Computed values

compound & space group & functional & rigidity modulus [GPa] & Young modulus [GPa] \\
\hline
Mn5Si3-type Y$_5$Si$_3$ & - & DFT (r2SCAN) & 57 & 136 \\
Sn$_3$Na$_2$O$_7$ & P$\bar{1}$, no. 2 & r2SCAN+rVV10 & 34 & 89 \\
Mg3Sc6Hf2Te16 & P-3m1 & r2SCAN+rVV10 & 21 & 53 \\
barium digermanate & Cmce, no. 64 & DFT (r2SCAN) & 63 & 159 \\
La2W2O9 & Pbcn & DFT (r2SCAN) & 44 & 110 \\
InOs$_4$TaHf$_2$ & P4/mmm, no. 123 & DFT (r2SCAN) & 135 & 344 \\
WB$_6$O$_{12}$ & R$\bar{3}$, no. 148 & DFT-PBEsol & 22 & 55 \\
BiBa$_2$KI$_2$ & R$\bar{3}$m, no. 166 & r2SCAN+rVV10 & 10 & 25 \\
Gd$_2$KH$_2$S$_2$ & R$\bar{3}$m, no. 166 & DFT (r2SCAN) & 35 & 86 \\
InCd$_5$Cu$_2$S$_8$ & P2, no. 3 & DFT (r2SCAN) & 17 & 47 \\
Ce2MnN3 & Immm & r2SCAN+rVV10 & 108 & 264 \\
SmYGe2 & Pmn21 & DFT (r2SCAN) & 60 & 146 \\
Ga$_2$Ca$_6$As$_2$Se$_5$ & P6$_3$/mmc, no. 194 & r2SCAN+rVV10 & 40 & 96 \\
Li2Hf3N4 & P63mc & DFT (r2SCAN) & 136 & 328 \\
Ga$_2$SiS$_2$ & P$\bar{3}$m1, no. 164 & r2SCAN+D4 & 24 & 60 \\
FeAs3 & C2/c & DFT (r2SCAN) & 64 & 155 \\